| formula | space group | case | method | remark | result |
|---|---|---|---|---|---|
| wurtzite BeO | P6$_{3}$mc | H-for-O substitution (HO), charge state +1 | PBEsol (partly with r2SCAN force constants) + T-matrix | not checked against measurements; the defect's scattering is probably a little low; a charged defect's resonance can depend on the cell's size | lowest resonant phonon-scattering frequency, sharp or broad, from the scattering phase shifts 6.6 THz |
| clean Au(111) | - | etch step SF6(g) → F (on 2 Au) + SF5 (on 2 Au), where the SF5 is held only through its F, with no bond from its S to the surface (SF6 breaking its S-F bond), 1.16 nm² surface cell | r2SCAN+rVV10 | not checked against measurements; a higher saddle may lie on the way; the saddle covers only a later part of the step; the saddle may be that of another motion | ΔE‡ relative to the adsorbed state 0.52 eV; transition-state energy vs. reactants at infinite separation 0.23 eV; largest cumulative energy rise between any state and a later one on the reaction pathway 0.52 eV |
| β-Si$_{3}$N$_{4}$(0001) (NH$_{2}$: 6.0 nm⁻², NH: 6.0 nm⁻²) | - | band of the antisymmetric Si-N stretch of NH bonded to two Si (3 modes per cell) at the reacting site before the step N-H* + HfI4 → N-HfI3* + HI, cell area 1.5 nm² | PBEsol | such values missed their lab check in r2SCAN+rVV10; less sure, as it couples to atoms that were held | harmonic vibrational frequency (intensity-weighted average) 934 cm⁻¹ |
| rhombohedral AlLaO$_{3}$ | - | Mg-for-Al substitution (MgAl), spin magnetic moments of 3 and 2 μB in charge states +2 and +1, respectively | DD-r2SCAN | from an extrapolated curve; such values missed their lab check | relaxation energy in charge state +2, from the equilibrium geometry of charge state +1 0.91 eV; Huang–Rhys factor in charge state +2, starting from the geometry of charge state +1 24 |
| Ca-doped antipolar orthorhombic Pbca HfO$_{2}$ with 6.25% Ca on the cation sites and 3.12% charge-compensating O vacancies on the O sites | - | -2% biaxial strain relative to the polar phase's (001) plane, lowest-energy orientation for this phase, one Hf$_{30}$Ca$_{2}$O$_{62}$ SQS cell | r2SCAN+rVV10 | - | effective number of nearest neighbors of Ca 5.8; mean Ca bond length 2.309 Å; effective number of nearest neighbors of Hf 6.6; mean Hf bond length 2.125 Å; effective number of nearest neighbors of O 3.4; mean O bond length 2.129 Å |
| W | Im-3m | dissolved La | PBEsol on r2SCAN geometries | the same calculation in r2SCAN missed its lab check on differences between solutes; may not be converged with the cell's size; this route is in doubt | Q$_{vac}$ (equilibrium, from the most stable site) 4.72 eV |
| hydroxylated α-Al2O3(1-102), with 4.1 terminal OH and 4.1 bridging OH per nm², after replacing 5.8 OH per nm² by Cl | - | 1.22 nm² surface cell | r2SCAN+rVV10 | a rebuilt layer, which a real surface needn't reach; the starting surface has a lower form | shift of the vacuum level from the unmodified surface, relative to the potential deep in the slab 1.61 eV |
| monoclinic HfO2 | P21/c | F on O's site next to La on Hf's site, charge -1, spin 1/2, on the O site with 3 Hf at a mean 2.08 Å, about C1 symmetry, nucleus: Hf with 7 O at 2.05 to 2.23 Å, 3.36 Å from the atom with the most spin | DD-PBE0 on HSE06 geometries | hardly checked against measurements for such a metal; this charge is never the stable one; the orbital term is left out, and may be large; the isotropic part lacks core polarization | Hf-177 isotropic HFCC 18.2 MHz; ¹⁷⁷Hf anisotropic hyperfine parameter b (A∥ = a + 2b) -0.93 MHz |
| a single Bi adatom on Rh(111) | - | - | PBEsol | the same calculation in r2SCAN+rVV10 missed its lab check on barriers | E$_{a}$ for hopping along the fast-diffusion direction 0.167 eV |
| lone Fe adatom at a square-microfaceted A step on Ni(111) | - | - | r2SCAN+rVV10 | - | adatom energy at the step bottom relative to the terrace -0.943 eV |
| Zr dopant in an asymmetrical Σ9 [1-10] (111)/(-1-15) tilt grain boundary of FCC Cu | - | solute coverage of one atom per 1.00 nm² | r2SCAN | not checked against measurements | surface segregation energy from a substitutional site in bulk Cu, solute left at its as-cleaved site (negative if bound) -0.33 eV |
| the gas-phase protolysis Ni(EtCp)2 + HI → Ni(EtCp)I + EtCpH | - | EtCpH: 1-ethylcyclopentadiene | transition-state theory with Eckart tunneling on PBE0-D3(BJ)//ωB97X-D3(BJ) | the same calculation in ωB97M-V missed its lab check on rates | log10 rate constant (cm3 molecule-1 s-1, 100 °C, high-P limit) -18.2; log10 rate constant (cm3 molecule-1 s-1, 200 °C, high-P limit) -17.3; log10 rate constant (cm3 molecule-1 s-1, 300 °C, high-P limit) -16.7; log10 rate constant (cm3 molecule-1 s-1, 400 °C, high-P limit) -16.3 |